Calculations on Ti3Mo3Ge2Si in P-62m with r2SCAN yield an energy below which phonons contribute half of the electrical resistivity at 77 K of 17 meV.
With r2SCAN, we obtain for Ca2Cu2HfS5 in C2/m a high-frequency edge of the phonon DOS of 345 cm⁻¹, a highest Γ-point LO phonon wavenumber of 343 cm⁻¹, an average phonon frequency of 187 cm⁻¹, a Debye characteristic temperature from the first moment of the phonon spectrum of 359 K, a widest gap in the phonon density of states of 0 cm⁻¹ and a zero-point energy (ZPE) of 34.8 meV per atom.